YGaBr6 (#225) was studied in mTASK (remark: doubtful), where its direction-averaged hole mass m_h (harmonic mean) equals 1.423 mₑ.